Simulation summary

DFT (PBEsol) gives TiCuNS (R-3m) (at 4 GPa) an electronic density of states near the Fermi level (within about 0.2 eV) of 0.154 states/eV per atom.
r2SCAN-L predicts that tetragonal RhTi (-2% biaxial strain in the (001) plane) has an electronic density of states near the Fermi level (within about 0.2 eV) of 1.204 states/eV per atom, a Fermi-surface average of v_F of 3.661 10⁵ m/s and an average in-plane normal stress (+ tensile, − compressive) of -5.479 GPa.
MS-B86bl gives the nickel silicide NiSi (Pmmn) an electronic density of states near the Fermi level (within about 0.2 eV) of 0.266 states/eV per atom and a Fermi-surface average of v_F of 6.039 10⁵ m/s.
optB88-vdW predicts that IrRu8 (I4/mmm) has an electronic density of states near the Fermi level (within about 0.2 eV) of 1.062 states/eV per atom.